1. Co4Pt2Ni2AlSi3 [#42]: r²SCAN B_0 192 GPa